Computed values

orthorhombic NiTa₂S₅ (space group Cmcm)
functional: PBE0
E_f: -1.1 eV atom⁻¹

monoclinic AuCl₃ (space group P2₁/c)
functional: HSE06+D3
E_f: -0.3 eV atom⁻¹
measured: formation enthalpy = -28.3 kcal/mol (298 K)